Relaxed structures from a DFT study of the etch step *Mo + *OH + HBr(g) → *Mo-Br + H2O(g) (HBr turning OH into H2O; once the site has reacted with 1 HBr) on Mo(110), with half a layer of O in threefold hollows (2×1)

They can include metastable forms and reference structures, such as a clean host or a free molecule. Learned potentials proposed many of the starting structures, and made any amorphous part.

A slab (Br2Mo64O7), relaxed in r2SCAN+rVV10 with the first 32 atoms held:
73
Lattice="10.8912 0 0 -3.6304 10.2683 0 0 0 22.5" pbc="T T F"
Mo 0.908 1.284 6
Mo 3.63 1.284 6
Mo 6.353 1.284 6
Mo 9.076 1.284 6
Mo 0 3.851 6
Mo 2.723 3.851 6
Mo 5.446 3.851 6
Mo 8.168 3.851 6
Mo -0.908 6.418 6
Mo 1.815 6.418 6
Mo 4.538 6.418 6
Mo 7.261 6.418 6
Mo -1.815 8.985 6
Mo 0.908 8.985 6
Mo 3.63 8.985 6
Mo 6.353 8.985 6
Mo 0 0 8.223
Mo 2.723 0 8.223
Mo 5.446 0 8.223
Mo 8.168 0 8.223
Mo -0.908 2.567 8.223
Mo 1.815 2.567 8.223
Mo 4.538 2.567 8.223
Mo 7.261 2.567 8.223
Mo -1.815 5.134 8.223
Mo 0.908 5.134 8.223
Mo 3.63 5.134 8.223
Mo 6.353 5.134 8.223
Mo -2.723 7.701 8.223
Mo 0 7.701 8.223
Mo 2.723 7.701 8.223
Mo 5.446 7.701 8.223
Mo 3.61 1.288 10.414
Mo 9.047 1.31 10.423
Mo 2.706 3.852 10.445
Mo 8.135 3.873 10.432
Mo 1.812 6.424 10.434
Mo 7.248 6.435 10.411
Mo 0.913 8.985 10.442
Mo 6.343 8.997 10.45
Mo 0.899 1.289 10.481
Mo 6.347 1.293 10.482
Mo 5.434 3.845 10.453
Mo -0.016 3.853 10.473
Mo -0.905 6.431 10.48
Mo 4.533 6.425 10.487
Mo -1.808 8.998 10.477
Mo 3.628 9 10.47
Mo 5.337 0.061 12.621
Mo 10.801 0.129 12.622
Mo 4.439 2.596 12.627
Mo 9.88 2.657 12.621
Mo 3.578 5.128 12.571
Mo 8.978 5.217 12.6
Mo 5.453 7.707 12.613
Mo 8.185 0.015 12.679
Mo 1.834 2.508 12.694
Mo 7.255 2.582 12.694
Mo 0.94 5.101 12.72
Mo 6.393 5.171 12.694
Mo 0.005 7.673 12.678
Mo 2.664 7.695 12.693
Mo 8.066 7.773 12.658
Mo -0.879 10.214 12.691
O 1.326 0.891 13.824
O 6.749 0.948 13.794
O 0.399 3.423 13.817
O 5.742 3.579 13.801
O -0.531 6.021 13.79
O -1.365 8.616 13.832
O 4.108 8.673 13.789
Br 2.559 5.96 14.838
Br 6.635 6.807 14.838

A slab (Br2Mo64O7), relaxed in r2SCAN+rVV10 with the first 32 atoms held:
73
Lattice="10.8912 0 0 -3.6304 10.2683 0 0 0 22.5" pbc="T T F"
Mo 0.908 1.284 6
Mo 3.63 1.284 6
Mo 6.353 1.284 6
Mo 9.076 1.284 6
Mo 0 3.851 6
Mo 2.723 3.851 6
Mo 5.446 3.851 6
Mo 8.168 3.851 6
Mo -0.908 6.418 6
Mo 1.815 6.418 6
Mo 4.538 6.418 6
Mo 7.261 6.418 6
Mo -1.815 8.985 6
Mo 0.908 8.985 6
Mo 3.63 8.985 6
Mo 6.353 8.985 6
Mo 0 0 8.223
Mo 2.723 0 8.223
Mo 5.446 0 8.223
Mo 8.168 0 8.223
Mo -0.908 2.567 8.223
Mo 1.815 2.567 8.223
Mo 4.538 2.567 8.223
Mo 7.261 2.567 8.223
Mo -1.815 5.134 8.223
Mo 0.908 5.134 8.223
Mo 3.63 5.134 8.223
Mo 6.353 5.134 8.223
Mo -2.723 7.701 8.223
Mo 0 7.701 8.223
Mo 2.723 7.701 8.223
Mo 5.446 7.701 8.223
Mo 3.615 1.29 10.431
Mo 9.062 1.304 10.41
Mo 2.713 3.86 10.443
Mo 8.144 3.875 10.422
Mo 1.796 6.436 10.438
Mo 7.236 6.424 10.417
Mo 6.344 9.003 10.418
Mo 0.906 1.292 10.477
Mo 6.349 1.299 10.471
Mo -0.002 3.86 10.477
Mo 5.44 3.859 10.487
Mo -0.917 6.414 10.459
Mo 4.529 6.427 10.494
Mo -1.815 8.986 10.48
Mo 0.907 8.991 10.465
Mo 3.616 8.994 10.488
Mo 10.783 0.114 12.614
Mo 4.444 2.593 12.632
Mo 9.89 2.643 12.617
Mo 8.956 5.249 12.612
Mo 3.491 5.26 12.619
Mo 5.466 7.669 12.645
Mo 8.054 7.757 12.62
Mo 5.289 0.087 12.679
Mo 1.834 2.532 12.706
Mo 7.293 2.533 12.667
Mo 0.924 5.102 12.696
Mo 6.38 5.087 12.729
Mo -0.014 7.694 12.705
Mo 2.689 7.699 12.717
Mo -0.929 10.249 12.685
Mo 4.572 10.26 12.65
O 1.296 0.926 13.822
O 6.828 0.939 13.789
O 5.849 3.403 13.793
O 0.387 3.475 13.806
O -0.512 5.999 13.812
O -1.496 8.624 13.795
O 4.169 8.682 13.779
Br 5.024 6.007 14.776
Br 1.418 8.586 14.834
